SrAuAg (110) (Pnma) (6.0 Å film) was studied in HSE06 hybrid DFT, where its calculated band gap Eg equals 0.00 eV.

Within HSE12s, CSi3 (Pmmn) is found to have a calculated band gap Eg of 0.00 eV.